DFT results

rigid-ion Morse (force field) gives SnSiO4 [Cmmm] (-4.5% biaxial strain in the (100) plane) a frequency of the lowest Γ-point optical mode (negative values denote imaginary frequencies) of 166.0 cm-1.
r2SCAN meta-GGA gives CsGeI3 [R3m] a frequency of the lowest Γ-point optical mode (negative values denote imaginary frequencies) of 18.63 cm-1.